Simulation summary

According to M06, tetragonal Mg$_2$Rb$_2$PSb [P4mm] has a computed band gap of 2.3 eV.
At the r2SCAN level, Ga2S2Se [Imm2] shows an elastic Debye temperature of 263.2 K.
According to MACE-MPA-0 (machine-learned potential), cubic MnMo$_2$Ti [F$\bar{4}$3m] (lattice fixed to that of WMo$_2$Mn) (remark: without LO-TO splitting) has a highest zone-center phonon of 249 cm-1.
According to r2SCAN, orthorhombic GaAlSrS$_2$Se$_2$ [Ama2] has a mean electronic relative permittivity of 4.857 and a long-wavelength refractive index (mean over directions) of 2.204.
According to PBEsol+D3(BJ), orthorhombic CaLi$_2$Cl$_2$Br$_2$ [Cmmm] has an electron effective mass of 0.75 m_e.
According to PBEsol, rhombohedral KGeP [R3m] (remark: doubtful) has a mean electronic relative permittivity of 9.390 and a long-wavelength refractive index (mean over directions) of 3.064.
According to PBEsol, tetragonal Cs$_2$SeF$_2$Br$_4$ [I4/mmm] has a mean electronic relative permittivity of 3.625, a long-wavelength refractive index (mean over directions) of 1.904 and a birefringence (extraordinary less ordinary index) of -0.373.
At the HSE06 level, rhombohedral HgHfSe$_2$ [R$\bar{3}$m] shows a computed band gap of 0.7 eV.
At the MACE-MPA-0 (machine-learned potential) level, L10 FeNi (-3% uniaxial deformation along [100]) (remark: without LO-TO splitting) shows a highest zone-center phonon of 261 cm-1.
At the HSE06 level, Mn2GaC MAX phase [P63/mmc] shows a bulk modulus of 86 GPa.
According to HSE06, hexagonal Ni$_2$HfGe [P6$_3$/mmc] (remark: doubtful: it includes the strain energy of another functional's geometry) has a formation energy of -0.7 eV/atom.
At the HISS+SOC level, monoclinic Hf$_3$Sr$_2$O$_8$ [C2/m] (at a pressure of 3 GPa) shows a computed smallest direct gap of 7.018 eV.